Calculated properties

Formula & Space group & Method & Tuned percentage of short-range HF exchange [%] & Spatial spread of the Wannier orbital on which the hybrid functional is tuned [Å²] \\
\hline
Ba3Sc2O6 & I4/mmm & an optimally tuned hybrid (PBE-based) & 24.2 & 1.53 \\
GaMg$_{2}$AgSe$_{4}$ & I-42m & an optimally tuned hybrid (PBE-based) & 36.9 & 2.33 \\
ilmenite-type VCuO$_{3}$ & R-3 & an optimally tuned hybrid (PBE-based) & 17.1 & 3.23 \\
NbAgCs$_{2}$S$_{4}$ & Fddd & an optimally tuned hybrid (PBE-based) & 26.4 & 2.58 \\
Ga$_{2}$Cu$_{2}$Te$_{3}$S & C2 & an optimally tuned hybrid (PBE-based) & 28.8 & 3.23 \\
ReTeSe & F-43m & an optimally tuned hybrid (PBE-based) & 17.9 & 3.63 \\
perovskite lanthanum tungsten nitride & - & an optimally tuned hybrid (PBE-based) & 10.0 & 2.38 \\
Cu2CdSiTe2S2 & C2 & an optimally tuned hybrid (PBE-based) & 26.8 & 0.73 \\